DFT results

formula; case; functional; IAO partial charge of the central Ge [e]; q_IAO(leaving Ge) [e]
the intermediate in the aqueous cleavage of the Ge-Ge bond of Ge(GeH3)2(OH)-GeH3 (a cluster model of germanium) by OH⁻ with N(CH3)4⁺; "3 further explicit waters, etchant at 1 mol/L, its parts already together, direct path with no adduct; at this point: with the bond broken and a new group on the center"; ωB97M-V/SMD//B3LYP-D4; 0.88; -0.40